Computed values

1. a 6-atom Zn cluster on bare Si(100), with buckled dimers (p(2×2)), lowest flat-lying form: r2SCAN+rVV10 shortest Zn-Zn distance within the cluster 2.41 Å, shortest distance to a surface Si atom 2.36 Å, net Bader charge on the cluster 0.92 e, net Hirshfeld spin moment on the cluster 0.0 μB, adhesion energy against the free cluster frozen in this shape (positive if bound) 9.85 eV
2. 6-atom Zn cluster on the Mo(110) surface, energetically preferred flat adsorption geometry: r2SCAN+rVV10 shortest Zn-Zn distance within the cluster 2.62 Å, shortest distance to a surface Mo atom 2.55 Å, net Bader charge on the cluster -0.70 e, net Hirshfeld spin moment on the cluster 0.0 μB, adhesion energy against the free cluster frozen in this shape (positive if bound) 11.66 eV